First-principles data

Q: What does MACE-MPA-0 (machine-learned potential) give for monoclinic NbPtS$_{4}$ (P2/m) (remark: doubtful: it includes the strain energy of another functional's geometry)?
A: The formation energy is -0.53 eV atom⁻¹.